| crystal | symmetry | case | theory | remark | result |
|---|---|---|---|---|---|
| AuCd-type IrMo | - | - | DFT-LDA | - | density of states within about 0.2 eV of the Fermi energy 0.663 states/eV per atom; average vF 5.833 10⁵ m/s |
| In₂AgNi | No. 164 | - | r2SCAN meta-GGA | - | density of states within about 0.4 eV of the Fermi energy 0.458 states/eV per atom; largest normal-mode wavenumber at the simulation cell's Brillouin-zone center 222.0 cm-1 |
| TlCuPtMg | No. 216 | - | PET-OMAD-S (machine-learned potential) | without LO-TO splitting | top zone-centre optical mode 236 cm-1 |
| Bi₂AgAsS₂ | No. 119 | at 1 GPa | r²SCAN+D4 | - | density of states within about 0.2 eV of the Fermi energy 0.243 states/eV per atom |
| TiLuN₂ | No. 166 | - | DFT (PBEsol) | - | mean ρ0 × λ over crystal directions 10.46 10⁻¹⁶ Ω m²; product of resistivity and electron mean free path in the ab plane 11.13 10⁻¹⁶ Ω m²; (ρλ)_c 9.342 10⁻¹⁶ Ω m²; Poisson's ratio (Hill) 0.203; aggregate compressional wave velocity VP 7.044 km/s; transverse elastic wave velocity in the polycrystal 4.302 km/s |
| RhZr | No. 62 | - | r2SCAN meta-GGA | - | electron-phonon coupling strength λ 0.260; electron mean free path (EMFP) at room temperature 7.872 nm |
| Ni3In | P63/mmc | -1.6% uniaxial strain along [1-100] | DFT (PBEsol) | - | density of states within about 0.2 eV of the Fermi energy 1.119 states/eV per atom; DOS spin polarization near EF -38.77 %; highest spin magnetic moment among all atomic sites 0.189 Bohr magnetons; strain energy 1.726 meV per atom; uniaxial tensile stress (negative in compression) -2.697 GPa |
| TaW4 | R-3m | -1% biaxial strain in the (11-20) plane | HSE06 hybrid DFT | without LO-TO splitting | top zone-centre optical mode 214 cm-1 |
| TiBi₂ZnO₆ | No. 146 | - | evGW@r²SCAN | - | calculated direct band gap 4.723 eV |
| Nb2CuSn | P4/mmm | - | HSE12s | - | volume per atom 17 A^3/atom |
| Al₂In₃AsSb₄ | No. 160 | -1% biaxial strain in the (10-10) plane | r2SCAN meta-GGA | - | softest optical mode frequency at q = 0 (negative if unstable) 28.12 cm-1 |
| PbBaTe₂ | No. 166 | - | PET-OMAD-S (machine-learned potential) | - | compression modulus 34 GPa |